Simulation summary

YScTi$_4$Co$_2$ (Pm, no. 6) was studied in r²SCAN (remark: doubtful: the average over energy may be far from the value at the Fermi level itself, and can even change the other way), where its electronic DOS in a window of about ±0.2 eV centered on the Fermi energy equals 1.213 states/eV per atom.
Within rSCAN, TaRhAl5 (P4/mmm) is found to have an electronic DOS in a window of about ±0.2 eV centered on the Fermi energy of 0.419 states/eV per atom.
Within LDA, TaTiSe$_4$ (P$\bar{3}$m1, no. 164) is found to have an electronic DOS in a window of about ±0.2 eV centered on the Fermi energy of 0.484 states/eV per atom.
Hf7Te (Fm-3m) was studied in GGA-PBEsol, where its electronic DOS in a window of about ±0.2 eV centered on the Fermi energy equals 1.120 states/eV per atom, its Voigt–Reuss–Hill shear modulus equals 50.61 GPa, its Hill-averaged Young's modulus equals 132.4 GPa, its C$_{11}$ equals 153.3 GPa, its C$_{12}$ equals 96.15 GPa and its C$_{44}$ equals 74.22 GPa.
trigonal Ti₂SiCrC₄ (P3m1, trigonal) was studied in r²SCAN, where its electronic DOS in a window of about ±0.2 eV centered on the Fermi energy equals 0.102 states/eV per atom, its spin polarisation in the vicinity of the Fermi level equals 61.11 %, its Voigt–Reuss–Hill shear modulus equals 71.97 GPa, its Hill-averaged Young's modulus equals 191.1 GPa, its C$_{11}$ equals 311.8 GPa and its C$_{12}$ equals 131.3 GPa.
Within r²SCAN, FeS (iron monosulfide) (P6$_3$/mmc, no. 194) is found to have an electronic DOS in a window of about ±0.2 eV centered on the Fermi energy of 0.807 states/eV per atom, a Voigt–Reuss–Hill shear modulus of 99.54 GPa, a Hill-averaged Young's modulus of 249.8 GPa, a C$_{11}$ of 292.3 GPa, a C$_{12}$ of 108.2 GPa and a C$_{13}$ of 96.59 GPa.
Within GGA-PBEsol, MnGa$_2$Al$_6$ (P$\bar{6}$2m, no. 189) (remark: doubtful) is found to have an electronic DOS in a window of about ±0.2 eV centered on the Fermi energy of 0.336 states/eV per atom.
Within LDA (VWN), TaV$_2$Ge$_2$ (P4/mbm, no. 127) (-1% uniaxial deformation along [100]) is found to have an electronic DOS in a window of about ±0.2 eV centered on the Fermi energy of 0.777 states/eV per atom.
Hf$_6$PtAl$_2$ (P$\bar{6}$2m, no. 189) was studied in GGA-PBEsol, where its electronic DOS in a window of about ±0.2 eV centered on the Fermi energy equals 0.868 states/eV per atom.
ordered Ge$_{0.125}$Si$_{0.875}$ (R$\bar{3}$m, no. 166) (+1.6% (0001) biaxial strain) was studied in vdW-DF3-opt2, where its electronic DOS in a window of about ±0.2 eV centered on the Fermi energy equals 0.465 states/eV per atom, its energy difference ΔE with respect to the unstrained lattice equals 5.144 meV atom⁻¹ and its average in-plane stress (σ$_{xx}$ + σ$_{yy}$)/2 (tensile > 0) equals 2.250 GPa.
Within v2-sregTM, Al$_4$NP$_2$Sb (Pmm2, no. 25) is found to have an electronic DOS in a window of about ±0.2 eV centered on the Fermi energy of 0.076 states/eV per atom.
Within AM05, K$_2$MgCoH$_6$ (P$\bar{3}$m1, no. 164) (pressure: 5 GPa) is found to have an electronic DOS in a window of about ±0.2 eV centered on the Fermi energy of 0.285 states/eV per atom.